Simulation summary

We ran r2SCAN meta-GGA on Sc$_{5}$Ni$_{3}$ (space group Pnma) and found that its ΔH$_{f}$ is -0.32 eV atom⁻¹. We ran GGA-PBEsol on Ta$_{15}$C$_{13}$ (space group Immm) and found that its ΔH$_{f}$ is -0.66 eV atom⁻¹. When barium tetratitanate (space group Pmmn) is calculated with r2SCAN meta-GGA, the ΔH$_{f}$ is -3.39 eV atom⁻¹. We ran r²SCAN+rVV10 on Zn$_{11}$PdTe$_{8}$Se$_{4}$ (space group P1) and found that its ΔH$_{f}$ is -0.54 eV atom⁻¹. We ran r2SCAN meta-GGA on niobium(V) oxide (space group C2) and found that its ΔH$_{f}$ is -2.84 eV atom⁻¹. As measured, Nb2O5 (phase not stated) has a formation enthalpy of -455.2 kcal/mol (298 K, combustion calorimetry). We ran r²SCAN+rVV10 on Ca$_{3}$HgSn$_{2}$As$_{2}$Se$_{2}$ (space group P-3m1) and found that its ΔH$_{f}$ is -1.21 eV atom⁻¹. We ran GGA-PBEsol on 2H delafossite cuprous aluminate and found that its ΔH$_{f}$ is -2.11 eV atom⁻¹. When Cu$_{3}$Sn$_{4}$ (space group C2/m) is calculated with r2SCAN meta-GGA, the ΔH$_{f}$ is 0.08 eV atom⁻¹. When KBa$_{4}$GaAs$_{2}$Te$_{3}$ (space group P2$_{1}$/c) is calculated with r²SCAN+rVV10, the ΔH$_{f}$ is -1.51 eV atom⁻¹. We ran r2SCAN meta-GGA on BaPd2Se3 (space group P41212) and found that its ΔH$_{f}$ is -1.01 eV atom⁻¹. When K8Sr8PbSn7HBr2Cl36F (space group P1) is calculated with r2SCAN meta-GGA, the ΔH$_{f}$ is -2.05 eV atom⁻¹. We ran r2SCAN meta-GGA on PaPt$_{3}$ (space group Pm-3m) and found that its ΔH$_{f}$ is -0.92 eV atom⁻¹.